Computed values

OH-terminated α-cristobalite SiO$_2$(101) with 4.9 single Si-OH groups per nm², band of the Hf-N stretch of N bonded to two C and Hf (mixed with the rock of CH3 bonded to C; one mode per cell) at the reacting site before the step O-Hf(NEtMe)(OH)2* + H2O → O-Hf(OH)3* + HNEtMe (earlier: Hf(NEtMe)4 binds at O-H and loses NEtMe as HNEtMe, then H2O replaces the grafted group's NEtMe with OH, releasing HNEtMe (twice)), 1.6 nm² cell; GGA-PBEsol (remark: such values missed their lab check in r2SCAN+rVV10; less sure, as it couples to atoms that were held); harmonic wavenumber: 565 1/cm